DFT results

When neutral Sc on the Al site (next to 8 Al and 4 Ti) in Al6ScTi (space group P4/mmm) (32-atom cell) is calculated with GGA-PBEsol, the N(E) within ~0.4 eV of EF is 0.448 states/eV per atom.

When Fe3Ni (space group P2/m) is calculated with r²SCAN+rVV10, the N(E) within ~0.4 eV of EF is 0.654 states/eV per atom, the degree of spin polarisation around EF is -59.02 % and the largest single-site spin moment (m_max) is 2.862 μ_B.